Calculated properties

compound	symmetry	system	functional	average volume per atom [Å3/atom]
MoWSi4	P2, No. 3	biaxially strained by -0.8% in the (010) plane	PBEsol	13.1
Ge5SSe2Te2	P1, No. 1	Cm ordering, 40% unlike pairs	SevenNet-l3i5 (machine-learned potential)	25.6